harmonic transition-state theory on RPBE//rev-vdW-DF2 predicts that the NH* + O* → OH* + N* step on the Si-terminated (112) facet of tetragonal WSi₂ has a log10(k_rev/s⁻¹) at 300 °C, per site at unit coverages of 6.3.